## Co1 Cu1 Ga1 O4 (space group Imma, orthorhombic)
r2SCAN results
mean Co spin magnetic moment including the spin polarization it induces: 2.92 μB

## L12 TiPt3
r2SCAN results
remark: metallic, and in good metals electrons carry most of the heat
Wiedemann–Franz estimate of κe at T = 300 K: 51 W/mK
bulk modulus divided by modulus of rigidity: 2.18
longitudinal sound velocity: 4.89 km s⁻¹
S-wave velocity VS: 2.61 km s⁻¹
mean acoustic wave velocity: 2.91 km s⁻¹
Debye temperature TD: 351 K
κph,min: 0.92 W/mK

## Cu1 H6 Rh1 Sr1 (space group P312, trigonal)
r2SCAN + spin-orbit coupling results
r2SCAN-calculated gap including spin-orbit effects: 0.30 eV

## Hf3TiTe8 (space group R-3m)
HSE06 results
calculated energy gap: 0.00 eV

## B1 Sb3 Ti5 (space group P6_3/mcm, hexagonal)
r2SCAN results
shortest Ti–B bond length: 2.28 Å
shortest Ti–Ti distance: 2.70 Å
shortest Ti–Sb bond length: 2.78 Å

## KLi2AsSe4 (space group I-42m)
r2SCAN+rVV10 results
potassium 3p occupation number per atom: 6.0
occupied K 3p band centre relative to the VBM: -12.78 eV
arsenic 4s occupation number per atom: 1.5
occupied As 4s band centre relative to the VBM: -12.23 eV
arsenic 4p occupation number per atom: 2.9
selenium 4p occupation number per atom: 4.8

## As2 Ru1 Sr1 V1 (space group I-4m2, tetragonal)
r2SCAN results
mean net atomic charge of Sr from Bader analysis: 1.44 e
mean net atomic charge of V from Bader analysis: 1.11 e
mean net atomic charge of Ru from Bader analysis: -0.42 e
mean net atomic charge of As from Bader analysis: -1.07 e

## F5 Sb1 (space group C2/c, monoclinic)
r2SCAN+rVV10 results
bulk modulus K: 21 GPa

## Ba1 F6 In1 K1 (space group P-31c, trigonal)
r2SCAN shifted to the HSE06 gap results
absorption threshold for vertical transitions at α = 1 μm⁻¹: 7.63 eV
calculated absorption threshold measured from the band-gap energy: 0.14 eV
absorption threshold for vertical transitions at α = 10 μm⁻¹: 8.31 eV
coefficient of direct absorption for 589 nm light: 0.00 per μm
photovoltaic efficiency limit of a 0.5 μm film from direct optical transitions: 0.0 %

## Sc5 Si3 (space group P6_3/mcm, hexagonal)
r2SCAN results
elastic stiffness C11: 217 GPa
elastic stiffness C12: 50.8 GPa
elastic stiffness C13: 36.7 GPa
elastic stiffness C33: 160 GPa
elastic stiffness C44: 72.4 GPa

## Nb6 Pt1 Ru1 (space group Pm-3, cubic)
r2SCAN results
cell volume per atom: 17.2 Å³ per atom

## C2 Ir1 Y1 (space group Amm2, orthorhombic)
r2SCAN results
elastic stiffness C44: 123 GPa
elastic stiffness C55: 51.2 GPa
elastic stiffness C66: 78.0 GPa